First-principles data

Compound & Space group & Case & Method & Result \\
\hline
BaY$_2$NiO$_5$ & Immm, No. 71 & - & HSE06 & band gap narrowing due to parallel spin alignment (HSE06) 0.65 eV; HSE06 band gap E$_g$ for ferromagnetic ordering 3.02 eV \\
Mg$_2$Co$_3$Zn & P6$_3$/mmc, No. 194 & - & r2SCAN & maximum magnetic moment on an individual atom 1.67 μ_B; spontaneous magnetization 0.60 T; modulus of the electron spin polarization P(E$_F$) 35 %; magnetic energy difference ΔE = E$_{other}$ − E$_{FM}$ (lowest-energy other order) 16 meV per magnetic atom \\
fluorosilane (SiH$_3$F) & Cmc2$_1$, No. 36 & - & optB86b-vdW & computed bandgap 5.7 eV \\
mercury indium selenide (HgIn$_2$Se$_4$) & Fd$\bar{3}$m, No. 227 & - & r²SCAN+rVV10 & ΔE$_f$ -0.6 eV atom⁻¹ \\
MgBe2(PO4)2 & C2 & - & r²SCAN+U & ΔE$_f$ -2.8 eV atom⁻¹ \\
SrCuScSe$_3$ & Cmcm, No. 63 & - & r²SCAN+rVV10 & ΔE$_f$ -1.7 eV atom⁻¹ \\
Cs$_2$AuSn$_2$ & I$\bar{4}$, No. 82 & - & PBE & calculated density 5.01 g/cm³; cohesive energy per atom 2.46 eV atom⁻¹ \\
LiFeF4 & P-1 & transition: Curie & r²SCAN linear response & linear-response mean-field estimate of the Curie point 428 K; Curie-Weiss temperature from linear response -367 K; width of the magnon spectrum calculated by linear response 63 meV; magnon stiffness (linear response) 283 meV Å² \\
BaLu2ZnO5 & Pnma & - & HSE06 & V/N 13 Å³ per atom \\
Ag$_2$BaGeS$_4$ & I$\bar{4}$2m, No. 121 & - & PBE & ΔE$_f$ -0.8 eV atom⁻¹ \\
Y2Hf4O11 & Cm & - & PBE & ΔE$_f$ -3.4 eV atom⁻¹ \\
BaB$_2$C$_2$ & P4/mbm, No. 127 & - & r2SCAN & V/N 13 Å³ per atom \\